Calculations on the reaction O-[C3H9Si]* + MoO2Cl2 → O-MoOCl2(O[C3H9Si])* at a full inhibitor layer of (dimethylamino)trimethylsilane (bound by SiMe3(NMe2) + H* → SiC3H9* + C2H7N; 0.7 per nm²) on methylated a-SiO₂ slab modeling SiOCH, bearing 2.8 Si-CH₃ groups and 1.4 OH groups per nm² (1.45 nm² supercell, gas pressure 10 Pa) with transition-state theory on ωB97M-V//r2SCAN+rVV10 (remark: not checked against measurements; one patch of a glass that a learned potential made; the product can fall back, so it assumes a further step that takes 1 s; the slab may have a lower form; with estimated vibrations) yield a log10 of the net rate per site in s⁻¹, ignoring competing reactions (250 °C) of -12.5, a log10 of the net rate per site in s⁻¹, ignoring competing reactions (400 °C) of -11.4 and a log10 of the net rate per site in s⁻¹, ignoring competing reactions (550 °C) of -12.1. With transition-state theory on r2SCAN+rVV10, we obtain for the reaction RuO4 → RuO4* (in which the surface's Si-N bond parts) at a full inhibitor layer of 1,2,4-triazole (bound by triazole + NH2* → C2H2N3* + NH3; 3.4 per nm²), less one molecule per cell, on amorphous Si₃N₄ with 4.3 NH₂ and 4.3 NH per 100 Å² of surface (1.16 nm² supercell, gas pressure 10 Pa) (remark: not checked against measurements; from a constrained structure, not a true saddle; its edge-sharing tetrahedra may be unusually reactive; one patch of a glass that a learned potential made; the final products' energy is unknown; the slab has a lower form; with estimated vibrations) a log10 of the net rate per site in s⁻¹, ignoring competing reactions (150 °C) of -32.3, a log10 of the net rate per site in s⁻¹, ignoring competing reactions (250 °C) of -26.0 and a log10 of the net rate per site in s⁻¹, ignoring competing reactions (350 °C) of -21.7. Calculations on the reaction O-H* + MoCl5 → O-MoCl4* + HCl at a full inhibitor layer of ethanethiol (bound by EtSH + OH* → C2H5S* + H2O; 4.5 per nm²) on amorphous Al₂O₃ surface with an OH density of 7.2 nm⁻² (1.11 nm² supercell, gas pressure 10 Pa) with transition-state theory on rev-vdW-DF2//r2SCAN+rVV10 (remark: not checked against measurements; an unconfirmed saddle; one patch of a glass that a learned potential made; the slab has a lower form; with estimated vibrations) yield a log10 of the net rate per site in s⁻¹, ignoring competing reactions (250 °C) of -13.6, a log10 of the net rate per site in s⁻¹, ignoring competing reactions (400 °C) of -11.1 and a log10 of the net rate per site in s⁻¹, ignoring competing reactions (550 °C) of -9.5. With transition-state theory on optB88-vdW//r2SCAN+rVV10, we obtain for the reaction [C5H4N]* + Hf(OtBu)4 → OtBu* + [C5H4N]Hf(OtBu)3* (Hf(OtBu)4 = tetrakis(tert-butoxo)hafnium) at a full inhibitor layer of pyridine (bound by pyridine → C5H4N* + ½ H2; 4.7 per nm²) on pristine W(110) (1.48 nm² supercell, gas pressure 10 Pa) (remark: not checked against measurements; from a constrained structure, not a true saddle; the final products' energy is unknown; with estimated vibrations) a log10 of the net rate per site in s⁻¹, ignoring competing reactions (150 °C) of -91.8, a log10 of the net rate per site in s⁻¹, ignoring competing reactions (250 °C) of -75.7 and a log10 of the net rate per site in s⁻¹, ignoring competing reactions (350 °C) of -64.7.